formula; space group; system; method; remark; result
MgCaLi2Cl6; R3, no. 146; substitutional Ag on the Mg site (AgMg), 1/4 substitution; r2SCAN+D3(BJ)-ATM; -; "computed largest gap near EF 5.255 eV; computed HOMO-LUMO gap 0.000 eV"
Au3Pd5; Cmmm, no. 65; -; HSE06; -; θD from the mean sound velocity 224.7 K
Sn4CuCo; P4/mmm, no. 123; (101)-oriented surface, 10.8 Å thick layer; HSE12s; -; near-Fermi-level density of states (DOS, window half-width ≈ 0.2 eV) 0.344 states/eV per atom
SnTi2Pb3O9; Pmm2, no. 25; -; revTPSS; -; "computed largest gap near EF 2.143 eV; computed HOMO-LUMO gap 2.143 eV"
MgAg2Cu; I4/mmm; -; PBEsol; -; lowest q = 0 optical phonon frequency ν_opt (minus sign if imaginary) 92.68 cm-1
Cs4AuCuAs2; C2/m; neutral Cu vacancy, 32-atom cell; r2SCAN; -; "total spin magnetic moment of the cell 0.971 μ_B; largest single-site spin moment (m_max) 0.156 μ_B"
MgRu6As4; P-6m2; neutral Ru vacancy (11-fold site), 33-atom cell, from the pure elements; PBEsol; -; energy of formation 0.90 eV
CoMgCa2S4; Pmm2, no. 25; -; GAM; doubtful: it includes the strain energy of another functional's geometry; CaMgS2–CaCoS2 mixing energy (Pmmn endmembers as reference) 22.23 meV atom⁻¹
ordered Sn0.375Ge0.25Si0.375; P3m1, no. 156; neutral interstitial Ge (Ge_i), 32-atom cell, chemical potentials of the pure elements; PET-OMat-S (machine-learned potential); -; energy of formation 2.38 eV
HfRu2Si2; I4/mmm; (100) surface, 4.0 Å film; WC; doubtful: it includes the strain energy of another functional's geometry; surface formation energy 2.49 J/m2
WSe3; Cmcm; -; rVV10; -; "near-Fermi-level density of states (DOS, window half-width ≈ 0.4 eV) 0.501 states/eV per atom; isotropic shear modulus μ (Hill approximation) 20.00 GPa; isotropic Young's modulus in the Voigt–Reuss–Hill (VRH) scheme 50.28 GPa; highest Gamma-point phonon wavenumber of the calculated cell 313.2 cm-1; Poisson's ratio (Voigt–Reuss–Hill average) 0.257"
InAg4Sc5; P4/mmm, no. 123; (110)-oriented surface, 4.8 Å thick layer; LDA; -; near-Fermi-level density of states (DOS, window half-width ≈ 0.2 eV) 1.300 states/eV per atom
TaZr2Ba3O9; P-3m1, no. 164; -; r2SCAN; -; near-Fermi-level density of states (DOS, window half-width ≈ 0.4 eV) 0.188 states/eV per atom
ordered Si0.5Ge0.1Sn0.4; I-4m2, no. 119; neutral Si antisite on the Sn site (SiSn) (site 1 of 2), 30-atom simulation cell; HISS; -; "computed largest gap near EF 1.006 eV; computed HOMO-LUMO gap 1.006 eV"
YLaBC2; I4mm, no. 107; neutral La antisite on the Y site (LaY), 25-atom cell, chemical potentials of the pure elements; optB88-vdW; doubtful: it includes the strain energy of another functional's geometry; energy of formation 0.29 eV
TaNb2Si6; C222; (001) surface, 6.6 Å film; r2SCAN; -; work function 4.08 eV